First-principles data

## MoKO2F3 (Imma)
r2SCAN meta-GGA results
formation energy: -2.67 eV/atom

## Ag2YTbSe4 (Cmm2)
r2SCAN meta-GGA results
formation energy: -1.44 eV/atom